zinc orthostannate [P4122, #91], Ni incorporated on the Zn sublattice (Ni_Zn), on the 4a site with 6 O neighbours at a mean 2.13 Å
functional: hybrid DFT (HSE06)
distance from the Ni atom to its nearest neighbour, O (charge +2): 1.89 Å
displacement of the Ni atom from the lattice site (charge +2): 0.13 Å
distance from the Ni atom to its nearest neighbour, O (charge +1): 1.91 Å
displacement of the Ni atom from the lattice site (charge +1): 0.11 Å
distance from the Ni atom to its nearest neighbour, O (charge 0): 2.06 Å
displacement of the Ni atom from the lattice site (charge 0): 0.08 Å

rutile titania, Ni incorporated on the Ti sublattice (Ni_Ti)
functional: DFT (r2SCAN)
distance from the Ni atom to its nearest neighbour, O (charge +2): 1.83 Å
displacement of the Ni atom from the lattice site (charge +2): 0.17 Å